| crystal | space group | method | wavenumber of the highest-lying longitudinal polar phonon [cm-1] |
|---|---|---|---|
| ZnTiSiO5 | Cc | r²SCAN | 1067 |